Computed values

CuLi5O4 [P-1] was studied in HISS, where its theoretical energy band gap equals 3.3 eV.
Within DFT-PBEsol, a (10-10) slab of Ga3RhIr2Zr3 [P-62m] (18.6 Å film) is found to have a theoretical energy band gap of 0.0 eV.
Fe2CaSiP [I4mm] was studied in DFT-PBEsol, where its theoretical energy band gap equals 0.0 eV.
Within vdW-DF-cx, a (100) slab of PbKF2Br [Cmcm] (8.9 Å film) is found to have a theoretical energy band gap of 3.9 eV.
A (110) slab of RhTiAs [F-43m] (6.2 Å film) was studied in N12-SX, where its theoretical energy band gap equals 0.3 eV.
Within DFT-HSE06, Al6Cu2NiPt [Cm] is found to have a theoretical energy band gap of 0.0 eV.
Within PBEsol+DMFT, VSn [I4/mmm] is found to have a theoretical energy band gap of 0.0 eV.
A (100) slab of ZrNaRb2OF5 [I4mm] (9.2 Å film) was studied in DFT-HSE06, where its theoretical energy band gap equals 5.7 eV.